Crystal	Symmetry	Case	Theory	Surface energy per unit area [J/m2]
Pb2SnS2Te	P3m1	(11-20) surface, 8.7 Å film	PBE	0.18
AsIn3PSb(0 1 0) slab	Cm	6.5 Å thick	PET-OMAD-S (machine-learned potential)	0.54